First-principles data

Calculations on ring-opening reaction of cyclo[CCCCHCHCH]* to adsorbed CCHCHCHCC over Ru(10-15) with harmonic transition-state theory on rev-vdW-DF2 (remark: this method missed its lab check on barriers; no saddle, as the path falls straight to the products) yield a log10 of the forward rate constant in s⁻¹ at 200 °C of 7.7, a log10 of the forward rate constant in s⁻¹ at 300 °C of 8.6, a log10 of the forward rate constant in s⁻¹ at 400 °C of 9.2 and a 300 °C reverse rate constant, log10(k/s⁻¹) of -0.7. Calculations on the reaction Mo(PhEt)2* → Mo(cyclo[C(CHCH3)CHCHCHCHCH])(PhEt)* + H* on Mo(110) precovered with 1.1 PhEt per nm² (1.75 nm² cell, PhEt: ethylbenzene) with harmonic transition-state theory on rev-vdW-DF2 (remark: this method missed its lab check on clean surfaces' barriers; may be too fast, as any rise to the separated fragments isn't counted) yield a log10 of the forward rate constant in s⁻¹ at 200 °C of 11.8, a log10 of the forward rate constant in s⁻¹ at 300 °C of 12.0 and a log10 of the forward rate constant in s⁻¹ at 400 °C of 12.2.